DFT results

Compound & System & Functional & Remark & Result \\
\hline
Cu2O(100) with 5.6 bridging OH per nm² (a model of copper's native oxide), carrying the product of Mo(C6H6)2 → C12H11Mo* + H* (by C-H scission) & reaction Mo(C6H6)(C6H5)* + H2 → Mo(C6H5)(H2)* + C6H6 (with the co-reactant's H-H bond parted), 1.43 nm² cell, gas at 10 Pa & transition-state theory on r2SCAN+rVV10 & not checked against measurements; a higher saddle may lie on the way; a lower path may exist; an approximate top, which may be no true saddle; an unconfirmed saddle; the precursor's own reaction is doubtful; with estimated vibrations & Arrhenius Ea of the reaction from the adsorbed state at 250 °C 1.45 eV; log10 of the forward prefactor in s⁻¹ at 250 °C, with the adsorbed state as the initial state 12.2; log10 of the first-order rate constant for reaction of the adsorbed species, in s⁻¹, at 250 °C -1.8; decadic logarithm of the reaction probability per incident molecule at 250 °C -14.9 \\
NH/TiN(111) (1 ML, adsorbed at the next-layer N sites) & reaction Mo(CO)6 → Mo(CO)5* + CO, 0.93 nm² cell, gas at 10 Pa & transition-state theory on optB88-vdW//r2SCAN+rVV10 & r2SCAN+rVV10 missed its lab check on sticking probabilities; a lower path may exist & Arrhenius Ea of the reaction from the adsorbed state at 250 °C 1.21 eV; log10 of the first-order rate constant for reaction of the adsorbed species, in s⁻¹, at 250 °C 1.9; log kb (base 10, backward reaction, s⁻¹) at 250 °C 7.6; decadic logarithm of the reaction probability per incident molecule at 250 °C -10.2 \\